DFT results

Task: estimate the DFT-PBEsol result for random substitution of silicon by carbon in cobalt monosilicide (P2_13) (concentration 24% on the silicon sublattice, 12.0 per 100 sites overall) (remark: many defects may have changed form on relaxing; not fully relaxed).
Answer: density of states at the Fermi level 0.30 states/(eV atom)

Q: What does r2SCAN on PBEsol geometries give for random substitution of titanium by aluminum in titanium (P6_3/mmc) (c = 3.1/100 per lattice site)?
A: The density of states at the Fermi level is 0.79 states/(eV atom).

Q: What does LDA on PBEsol geometries give for random substitution of tungsten by silicon in ditungsten nitride (I4_1/amd) (concentration 5% on the tungsten sublattice, 3.1 per 100 sites overall) (remark: many defects may have changed form on relaxing)?
A: The density of states at the Fermi level is 0.48 states/(eV atom).

Q: What does DFT-PBEsol give for randomly placed Si atoms on Zr sites in ZrN (Fm-3m) (12.0 per 100 lattice sites, or 24% of the Zr sites) (remark: the lattice partly rebuilt itself on relaxing)?
A: The density of states at the Fermi level is 0.30 states/(eV atom).

Q: What does RPBE on rescaled PBEsol geometries give for an unsupported (100) film with a thickness of 2.96 nm, made of cobalt aluminide (Pm-3m) (21 atomic planes, top and bottom surfaces terminated by aluminum)?
A: The density of states at the Fermi level is 0.376 states/(eV atom).

Task: estimate the PBEsol on rescaled r2SCAN geometries result for an unsupported (111) film with a thickness of 1.24 nm, made of titanium disilicide (Fddd) (a < b < c setting, 20 atomic planes, Si-terminated top and bottom, as-cut spacing of 0.28 Å to the next Si plane) (remark: partly reconstructed from the ideal cut).
Answer: density of states at the Fermi level 0.463 states/(eV atom)

Task: estimate the DFT-PBEsol result for random substitution of aluminum by ruthenium in ruthenium aluminide (Pm-3m) (concentration 12% on the aluminum sublattice, 6.1 per 100 sites overall) (remark: run without spin, though such a defect may be magnetic).
Answer: density of states at the Fermi level 0.91 states/(eV atom)

Task: estimate the r2SCAN on PBEsol geometries result for random substitution of scandium by aluminum in scandium trialuminide (Pm-3m) (concentration 12% on the scandium sublattice, 2.9 per 100 sites overall).
Answer: density of states at the Fermi level 0.35 states/(eV atom)

Q: What does LDA on PBEsol geometries give for random substitution of nitrogen by carbon in ditantalum nitride (P-3m1) (concentration 9% on the nitrogen sublattice, 3.0 per 100 sites overall)?
A: The density of states at the Fermi level is 0.38 states/(eV atom).

Task: estimate the LDA on PBEsol geometries result for randomly placed interstitial H atoms in Rh (Fm-3m) (5.8 per 100 lattice sites).
Answer: density of states at the Fermi level 1.2 states/(eV atom)

Q: What does DFT-PBEsol give for a-Al3Ni (melted and then quenched) (remark: not fully relaxed; a learned potential made the glass)?
A: The density of states at the Fermi level is 0.35 states/(eV atom) and the energy above the Pnma crystal is 0.137 eV/atom.

Task: estimate the PBEsol on rescaled r2SCAN geometries result for an unsupported (11-20) film with a thickness of 0.95 nm, made of ruthenium (P6_3/mmc) (7-atomic-layer-thick film) (remark: functionals differ widely on its moments).
Answer: density of states at the Fermi level 1.42 states/(eV atom)

Task: estimate the PBEsol on rescaled r2SCAN geometries result for a free-standing 1.95 nm thick (001) film of WSi2 (I4/mmm) (15 atomic layers, both faces Si-terminated and cut 1.29 Å above the next W layer).
Answer: density of states at the Fermi level 0.204 states/(eV atom)

Task: estimate the r2SCAN on PBEsol geometries result for random vacancies on the Ca sublattice of Al4Ca (I4/mmm) (concentration 30% on the calcium sublattice, 6.0 per 100 sites overall) (remark: a cell changed shape, which a film might not allow).
Answer: density of states at the Fermi level 0.25 states/(eV atom)

Q: What does LDA on PBEsol geometries give for randomly placed V atoms on Si sites in VSi2 (P6222) (12.2 per 100 lattice sites, or 18% of the Si sites)?
A: The density of states at the Fermi level is 0.60 states/(eV atom).

Task: estimate the PBEsol + non-self-consistent spin-orbit coupling on rescaled r2SCAN geometries result for an unsupported (100) film with a thickness of 1.75 nm, made of tungsten (Im-3m) (11-atomic-layer-thick film).
Answer: density of states at the Fermi level 0.529 states/(eV atom)

Task: estimate the RPBE on rescaled r2SCAN geometries result for an unsupported (110) film with a thickness of 3 nm, made of iridium (Fm-3m) (22-atomic-layer-thick film).
Answer: density of states at the Fermi level 1.07 states/(eV atom)

Q: What does DFT-r2SCAN give for a freestanding [100]-oriented nanowire, 1.47 nm in diameter, of AlIr (Pm-3m) (38 atoms per unit cell, composition Al19Ir19)?
A: The density of states at the Fermi level is 0.362 states/(eV atom).

Q: What does PBEsol + non-self-consistent spin-orbit coupling on rescaled r2SCAN geometries give for a free-standing 1.75 nm thick (11-20) film of WC (P-6m2) (12 atomic layers) (remark: functionals differ widely on its moments)?
A: The density of states at the Fermi level is 0.268 states/(eV atom).

Q: What does PBEsol on rescaled r2SCAN geometries give for an unsupported (110) film with a thickness of 2.23 nm, made of nickel monoaluminide (Pm-3m) (11-atomic-layer-thick film)?
A: The density of states at the Fermi level is 0.439 states/(eV atom).

Task: estimate the LDA on PBEsol geometries result for randomly placed Cl atoms on N sites in HfN (Fm-3m) (12.0 per 100 lattice sites, or 24% of the N sites) (remark: the lattice partly rebuilt itself on relaxing; a cell changed shape, which a film might not allow; not fully relaxed).
Answer: density of states at the Fermi level 0.37 states/(eV atom)

Q: What does r2SCAN on PBEsol geometries give for anti-site disordering in AlCu (C2/m) (degree of long-range order η = 0.00, 1 for perfect order, 0 for a random alloy) (remark: the lattice partly rebuilt itself on relaxing; a cell changed shape, which a film might not allow; not fully relaxed)?
A: The density of states at the Fermi level is 0.25 states/(eV atom) and the energy above the perfect crystal is 0.133 eV/atom.

Task: estimate the PBEsol + non-self-consistent spin-orbit coupling on rescaled r2SCAN geometries result for an unsupported (100) film with a thickness of 0.74 nm, made of rhodium aluminide (Pm-3m) (5 atomic planes, top and bottom surfaces terminated by aluminum) (remark: functionals differ widely on its moments; run without spin, though it may be magnetic).
Answer: density of states at the Fermi level 0.919 states/(eV atom)

Task: estimate the LDA on PBEsol geometries result for a-Rh65O35 (melted and then quenched) (remark: a learned potential made the glass).
Answer: density of states at the Fermi level 1.0 states/(eV atom)